Within MACE-MPA-0 (machine-learned potential), Dy3Zn3Si2Ge [P-62m, hexagonal] is found to have a bulk modulus of 77 GPa.
NiCo2Ge2 [P4/mbm, tetragonal] (at p = 5 GPa) was studied in GGA-PBEsol, where its volume equals 11.6 Å³ per atom.
Within r²SCAN, Ge6Se5Te [C2/m, monoclinic] is found to have a volume of 23.7 Å³ per atom.
Within r²SCAN, TaMnNi5Rh [Pmmm] (+1.6% uniaxial strain along [010]) is found to have a longest distance from Mn to its first shell of neighbours of 2.609 Å and a mean transverse strain of -0.468 %.
Within GW (G0W0 from PBEsol), ordered ZnSe0.5S0.5 [Pmc2_1, orthorhombic] is found to have a calculated band gap of 2.66 eV.
Within r²SCAN, Hf2Pb2C [R-3m] is found to have a volume of 21.3 Å³ per atom.
In4AlN4As [R3m, rhombohedral] was studied in MACE-MPA-0 (machine-learned potential), where its elastic constant C44 equals 21.08 GPa, its Poisson's ratio (Hill average) equals 0.373, its Vickers hardness (empirical estimate) equals 4.011 GPa, its longitudinal speed of sound in a polycrystal equals 4.650 km/s, its transverse speed of sound in a polycrystal equals 2.091 km/s and its elastic Debye temperature equals 273.8 K.
CoNi4Al5 [P3m1, trigonal] ((0001)-plane biaxial strain: -3.6%, cell clamped out of plane) was studied in GGA-PBEsol, where its mean distance to the nearest neighbour equals 2.393 Å, its shortest distance from Al to its first shell of neighbours equals 2.378 Å and its longest distance from Al to its first shell of neighbours equals 2.751 Å.
IrPtAg3Al5 [P4mm, tetragonal] was studied in BEEF-vdW, where its formation energy equals -0.34 eV per atom.
VSb2S6 [R3, rhombohedral] was studied in DFT-LDA (remark: doubtful: it includes the strain energy of another functional's geometry), where its formation energy equals -0.42 eV per atom.
Within BEEF-vdW, C12H10S2 [P2_1/c, monoclinic] (remark: doubtful: it includes the strain energy of another functional's geometry) is found to have a formation energy of 0.10 eV per atom.
LiBa2CuO4 [P4/mmm, tetragonal] (constrained to the LiSr2CuO4 lattice) was studied in GGA-PBEsol, where its mean distance to the nearest neighbour equals 2.062 Å and its mean distance from the Ba site to its 8 nearest neighbours equals 2.591 Å.
Pd5Cu2Sb [I4/mmm, tetragonal] was studied in HSE (remark: doubtful: it includes the strain energy of another functional's geometry), where its formation energy equals -0.41 eV per atom.
Ca2H3Br [P-3m1] (+0.8% uniaxial strain along [0001]) was studied in DFT-LDA, where its calculated band gap equals 1.17 eV.
Within r²SCAN, CuIn5 [P4/mmm, tetragonal] (-1.5% equibiaxial strain in (100)) is found to have a lattice constant c of 13.38 Å, a density of 7.694 g/cm³, a mean distance to the nearest neighbour of 2.988 Å, a shortest distance from In to its first shell of neighbours of 2.822 Å, a longest distance from In to its first shell of neighbours of 3.389 Å and a strain normal to the (100) plane of 1.934 %.
Within rev-vdW-DF2, SnP2O6F2 [P-3] is found to have a formation energy of -2.29 eV per atom.